Calculated properties

We ran r2SCAN+rVV10 on wurtzite GaN with 12.5% Mg and 12.5% Ti on the cation sublattice (0 GPa, Ga36Mg6Ti6N48 quasirandom supercell, single configuration) and found that its unit-cell volume per cation site is 23.19 Å^3, its c/a ratio is 1.607 and its ū (cell-averaged internal parameter) is 0.3802.